Calculated properties

| Formula | System | Method | Remark | Electron affinity [eV] |
|---|---|---|---|---|
| molybdenum(IV) selenide | ultrathin sheet, bilayer, parallel stacking, Se over Mo | LDA | doubtful | 4.0 |
| SnZnSe<sub>2</sub> | ultrathin sheet, bilayer, parallel stacking, Se over Zn | PBE+D3 | doubtful | 5.6 |
| moly disulfide | ultrathin sheet, double layer, 180° relative rotation, S facing a hollow of the other layer | MS2 | - | 4.3 |
| gallium monosulfide | ultrathin sheet | PBE+D3(BJ) | - | 3.8 |
| BiSbTe<sub>3</sub> | ultrathin sheet, double layer, interlayer rotation 180°, Te over a subsurface Te site | PBE+D3 | doubtful | 4.4 |
| platinum(IV) selenide | ultrathin sheet, bilayer, parallel stacking, Se over Se | WC | - | 4.5 |
| WSSe | ultrathin sheet, bilayer, parallel stacking, S over W | PBE | doubtful | 3.2 |
| Sb<sub>2</sub>Se<sub>2</sub>Te | ultrathin sheet, bilayer, parallel stacking, Se over Se | HSE06 | doubtful | 4.2 |
| dibismuth tritelluride | ultrathin sheet, bilayer, parallel stacking, Te over Bi | HSE06 | - | 4.3 |
| AsSbSe<sub>2</sub>Te | ultrathin sheet | HSE06@PBE | doubtful | 4.4 |
| BiSbSe<sub>2</sub>Te | ultrathin sheet, bilayer, parallel stacking, Se over Te | HSE06 | doubtful: the result may have an error that comes from the set-up or the analysis | 4.8 |
| ZrS2 | sheet | PBE+D3(BJ) | - | 5.3 |
| SnS2 | sheet, two layers, turned 180°, S over a deeper S | r2SCAN | - | 5.3 |
| cobaltous chloride | ultrathin sheet | HSE06 | - | 4.4 |
| NiBr2 | sheet, two layers, parallel, Br over Ni | PBE+D3(BJ) | - | 5.2 |
| tungsten(IV) sulfide | ultrathin sheet, bilayer, 180° twist, S on top of W | SCAN | - | 4.0 |